DFT results

formula & symmetry & system & method & theoretical band gap [eV] \\
\hline
In2GaPAs2 & Pm & - & B3LYP & 1.05 \\
CsLiI2 & P4/nmm & (100) surface, 11.0 Å film & PBEsol+SOC & 3.70 \\
ordered Hg0.2Zn0.8Se0.2Te0.8 & Cm & (010)-oriented surface, 4.3-Å-thick slab & DFT (r2SCAN) & 2.38 \\
SrZn3 & R-3m & (11-20)-oriented surface, 8.6-Å-thick slab & OFR2 & 0.00 \\
Ga2AlNAs2 & Cm & (010) surface, 5.6 Å film & r²SCAN+SOC & 1.00 \\
LaPtGa3 & I4mm & (100)-oriented surface, 6.5-Å-thick slab & hybrid DFT (HSE06) & 0.00 \\
MgHfZn & P4/nmm & (100) surface, 8.0 Å film & hybrid DFT (HSE06) & 0.00 \\
NaAlP2Se6 & C2 & atomically thin sheet, layer count 1 & r²SCAN+D3(BJ) & 2.68 \\
CoPt4Ni & P4/mmm & (110)-oriented surface, 5.7-Å-thick slab & hybrid DFT (HSE06) & 0.00 \\
Sr3AuIn3Ge2 & P-62m & (10-10)-oriented surface, 13.0-Å-thick slab & hybrid DFT (HSE06) & 0.00 \\
CaV2Ga4 & I4/mmm & (101)-oriented surface, 12.1-Å-thick slab & hybrid DFT (HSE06) & 0.00 \\
ScTi4In5 & P4/mmm & - & r²SCAN+D3(BJ) & 0.00 \\
CuAuO2 & P6_3/mmc & - & DFT (r2SCAN) & 0.00 \\
HgNO3I & Pnma & atomically thin sheet, 2-layer & PBEsol+D3(BJ) & 2.14 \\
In2GaTe2Se & Imm2 & - & hybrid DFT (HSE06) & 0.00 \\
FrCrSe2 & - & (11-20) film, about 8 Å thick (on the ordered crystal's own axes), with Na for the outermost Fr & HISS & 1.25 \\